Q: What does r2SCAN give for Sc$_{3}$Te [No. 11]?
A: The enthalpy of formation is -0.60 eV atom⁻¹.

Task: estimate the r2SCAN+rVV10 result for BaPd$_{2}$Bi$_{2}$ [No. 139].
Answer: enthalpy of formation -0.67 eV atom⁻¹

Task: estimate the r2SCAN result for KGaF$_{4}$ [No. 63].
Answer: enthalpy of formation -3.03 eV atom⁻¹

Task: estimate the r2SCAN result for Sc$_{4}$CoGe$_{8}$ [No. 25].
Answer: enthalpy of formation -0.54 eV atom⁻¹

Task: estimate the r2SCAN result for Re$_{3}$HS$_{4}$ [No. 12].
Answer: enthalpy of formation -0.54 eV atom⁻¹

Task: estimate the r2SCAN result for ZnGa$_{2}$Se$_{2}$S$_{2}$ [No. 1].
Answer: enthalpy of formation -0.83 eV atom⁻¹

Task: estimate the r2SCAN result for CrNiPt$_{14}$ [No. 123].
Answer: enthalpy of formation -0.11 eV atom⁻¹

Task: estimate the r2SCAN result for CaZnAl [No. 166].
Answer: enthalpy of formation -0.34 eV atom⁻¹